DFT results

compound  system  method  remark  reaction energy for separately adsorbed reactants and products [eV]
dissociation of adsorbed SiH2I2 into adsorbed SiH2I and adsorbed I on Ni-terminated δ-Ni2Si(100), axes ordered b < a < c, at a PF3 precoverage of 2.9 nm⁻²  1.05 nm² of surface per periodic cell  optB88-vdW//rev-vdW-DF2  not checked against measurements; the layer rearranges into a higher form than its reference, and a lower one may exist; a pose with a barely broken bond is lower; an adsorbate has partly split; an adsorbed state may be short-lived; it may split as it lands  -0.74